Computed values

Q: What does r²SCAN+rVV10//rev-vdW-DF2 give for the reaction Ir(EtCp)(chd)(g) + 69/2 O3(g) → Ir(s) + 13 CO2(g) + 69/2 O2(g) + 17/2 H2O(g) (chd: 1,3-cyclohexadiene) (remark: this method missed its lab check, putting depositions too far uphill)?
A: The ZPE-uncorrected reaction energy (electronic energies only) is -133.64 eV, the free energy change of the reaction at 200 °C, 1 bar of each gas is -147.36 eV, the free energy change of the reaction at 300 °C, 1 bar of each gas is -150.34 eV and the free energy change of the reaction at 400 °C, 1 bar of each gas is -153.25 eV.

Q: What does r²SCAN+rVV10//rev-vdW-DF2 give for the reaction Rh(C2H4)2(acac)(g) + 3 H2O(g) → Rh(s) + 2 C2H4(g) + 5 CO(g) + 13/2 H2(g) (acac: acetylacetonate) (remark: this method missed its lab check, putting depositions too far uphill)?
A: The ZPE-uncorrected reaction energy (electronic energies only) is 9.44 eV, the free energy change of the reaction at 200 °C, 1 bar of each gas is 1.52 eV, the free energy change of the reaction at 300 °C, 1 bar of each gas is 0.21 eV and the free energy change of the reaction at 400 °C, 1 bar of each gas is -1.10 eV.

Q: What does rev-vdW-DF2 give for the reaction RuCl2(CO)3(g) + 2/3 SiH3CH3(g) → Ru(s) + 2/3 SiCl3CH3(g) + 3 CO(g) + H2(g) (remark: this method missed its lab check, putting depositions too far uphill)?
A: The ZPE-uncorrected reaction energy (electronic energies only) is 0.48 eV, the free energy change of the reaction at 200 °C, 1 bar of each gas is -1.54 eV, the free energy change of the reaction at 300 °C, 1 bar of each gas is -1.92 eV and the free energy change of the reaction at 400 °C, 1 bar of each gas is -2.30 eV.

Q: What does optB88-vdW//rev-vdW-DF2 give for the reaction Mo(PF3)6(g) + 18 HCOOH(g) → Mo(s) + 18 CO2(g) + 6 PH3(g) + 18 HF(g) (remark: this method missed its lab check, putting depositions too far uphill)?
A: The ZPE-uncorrected reaction energy (electronic energies only) is 11.79 eV, the free energy change of the reaction at 200 °C, 1 bar of each gas is -5.42 eV, the free energy change of the reaction at 300 °C, 1 bar of each gas is -8.53 eV and the free energy change of the reaction at 400 °C, 1 bar of each gas is -11.65 eV.